We ran r2SCAN meta-GGA on an O atom (bonded to 1 In, 1 Ga and 1 Zn; 3.23 Å from the defect) at interstitial H (charge +1; as a hydroxyl; nearest metals Ga at 2.3 Å, Ga at 2.3 Å, Zn at 2.5 Å, In at 2.9 Å and In at 3.0 Å) in low-density a-InGaZnO4 model with ρ = 5.53 g·cm⁻³ (remark: such values missed their lab check; a learned potential made the glass; includes a lasting rearrangement of the glass) and found that its ¹⁷O NMR quadrupolar coupling parameter C_Q is 5.22 MHz and its EFG asymmetry parameter η is 0.66.